First-principles data

[PET-OMat-S (machine-learned potential)] SrCuAs (I4_1md), neutral Cu vacancy, 54-atom simulation cell, with respect to the elemental phases: formation energy = 0.26 eV
[r2SCAN+rVV10] Ba7Al10 (R-3m), neutral Ba vacancy (13-fold site), 34-atom supercell, Ba-rich conditions: formation energy = 2.06 eV
[TM] La2Au4GaSi3 (P-4m2), neutral Au vacancy (site 3 of 3), 30-atom cell, from the pure elements (remark: doubtful: it includes the strain energy of another functional's geometry): formation energy = 1.72 eV
[MACE-MPA-0 (machine-learned potential)] RbNa2AcI6 (R3), neutral Na vacancy (site 2 of 2), 30-atom simulation cell, with respect to the elemental phases: formation energy = 2.19 eV
[r2SCAN+rVV10] Rb2OsF6 (P-3m1), neutral F self-interstitial, 27-atom simulation cell, with respect to the elemental phases (remark: doubtful: it includes the strain energy of another functional's geometry): formation energy = -2.07 eV
[SCAN+rVV10] Ga3AlSb4 (C222_1), neutral Ga vacancy (site 1 of 2), 32-atom simulation cell, with respect to the elemental phases (remark: doubtful: it includes the strain energy of another functional's geometry): formation energy = 2.61 eV
[HSE06] Ni6BSn2 (Fm-3m), neutral Ni vacancy, 36-atom cell, from the pure elements (remark: doubtful: it includes the strain energy of another functional's geometry): formation energy = 0.99 eV
[r2SCAN+D3(BJ)] In3GaTe2Se2 (Pm), neutral Cu interstitial defect, 32-atom simulation cell, with respect to the elemental phases (remark: doubtful): formation energy = 1.51 eV
[PBEsol] NaO (disodium peroxide) (P6_3/mmc), neutral He interstitial defect, 32-atom supercell, O-rich conditions: formation energy = 0.67 eV
[HSE06] Sc2Co6B (Fm-3m), neutral B on the Co site, 36-atom simulation cell, with respect to the elemental phases (remark: doubtful: it includes the strain energy of another functional's geometry): formation energy = -9.57 eV
[HSE06] Pd4Ga3Ge (R3), neutral Ge vacancy, 32-atom simulation cell, with respect to the elemental phases (remark: doubtful: it includes the strain energy of another functional's geometry): formation energy = 1.41 eV
[MACE-MPA-0 (machine-learned potential)] WMo2Ru5 (Fmm2), neutral Ru-on-W antisite, 32-atom cell, from the pure elements: formation energy = 0.12 eV
[HSE06] BaSn2O3 (Pnna), neutral Sn vacancy, 24-atom cell, from the pure elements (remark: doubtful: it includes the strain energy of another functional's geometry): formation energy = 3.00 eV
[r2SCAN] InGaN2 (R3m), neutral N vacancy (next to 3 Ga and 1 In), 28-atom simulation cell, with respect to the elemental phases: formation energy = 2.86 eV
[r2SCAN] LaZr2NbO8 (I-4), neutral Nb on the Zr site (4-fold site), 24-atom simulation cell, with respect to the elemental phases: formation energy = 3.31 eV
[r2SCAN+D3(BJ)-ATM] ScAl4N5 (I-4m2), neutral Al self-interstitial, 50-atom simulation cell, with respect to the elemental phases (remark: doubtful: it includes the strain energy of another functional's geometry): formation energy = 5.42 eV